MgPb<sub>2</sub> [#194]
functional: r²SCAN, intrinsic part, bands filled at 300 K
r2SCAN spin Hall conductivity with spin polarization parallel to the spin current: 3 ħ/e S/cm
spin Hall conductivity (r2SCAN): -138 ħ/e S/cm

Os2TaAl [Fm-3m]
functional: r²SCAN, intrinsic part, bands filled at 300 K
r2SCAN spin Hall conductivity with spin polarization parallel to the spin current: 0 ħ/e S/cm
spin Hall conductivity (r2SCAN): 63 ħ/e S/cm